dissociation of H from adsorbed SiH₂OC(CF₃)(CHC(CF₃)(O)), leaving SiHOC(CF₃)(CHC(CF₃)(O))* with H* also adsorbed, at Cu(111); RPBE//rev-vdW-DF2; activation barrier from the adsorbed reactant 1.14 eV